First-principles data

## C on Hf's site near the interface of monoclinic HfO2(001) on amorphous SiO2, 0.4 Å into the monoclinic HfO2 from interface 2, at a site bonded to 7 O
r2SCAN results
remark: one site in one model; includes a wider rearrangement of the stack; its depth differs with its charge; the same calculation in HSE06 missed its lab check
effective Hubbard correlation energy U of the defect at charge -1: -1.93 eV

## H interstitial in an amorphous In-Sn mixed oxide (In:Sn = 9:1 by moles of metal), mean over sites, Fermi level at the conduction band minimum, against ½H₂
HSE06 results
remark: a learned potential made the glass; not checked against measurements; some of its traps are shallow in r2SCAN, and may ionise in a larger cell
charged-state formation energy (q = -1): 1.39 eV

## CH₃NC(CH₃)NCH(ads) → CH₂NC(CH₃)NCH(ads) + H(ads) on RuAl(110) with mixed Al/Ru termination
rev-vdW-DF2 results
d_TS(C-H), breaking bond: 1.50 Å
transition-state imaginary-mode wavenumber with immobile slab atoms, sign dropped: 848 cm^-1
net QTAIM charge on the adsorbate in the transition state: -1.30 e
change in forward activation energy on including zero-point energy: -0.17 eV

## ZrO2/SiO2 on Si(001), interstitial H (charge -1; 7.4 Å into the Si from the Si/SiO2 interface at the channel's lower face; nearest its centre are H at 0.0 Å, Si at 1.7 Å and Si at 2.4 Å) in a stack
PBEsol on HSE06 geometries results
remark: atoms' shifts narrowly missed their lab check; one small model of the interface
mean initial-state Si 2p core-level shift (CLS) in binding energy due to the defect for 2 atoms at 2.9 Å from its centre: -0.22 eV
initial-state contribution to the defect-induced Si 2p binding-energy shift ΔE_B of an individual atom 4.3 Å from the defect center (algebraically lower of 2 distinct shifts at that distance): -0.49 eV
defect-induced Si 2p XPS binding energy shift in the initial-state approximation for the one atom of the higher-valued of 2 types located 4.3 Å from the center of the defect: -0.22 eV
initial-state contribution to the defect-induced Si 2p binding-energy shift ΔE_B of an individual atom 4.4 Å from the defect center (algebraically lower of 2 distinct shifts at that distance): -0.23 eV
change in Si 2p binding energy on introducing the defect (initial-state model, 2-atom average for the higher-valued of 2 kinds of site 4.4 Å from the defect centre): -0.17 eV
defect-induced initial-state Si 2p CLS of a single atom at 4.5 Å from the centre of the defect: -0.19 eV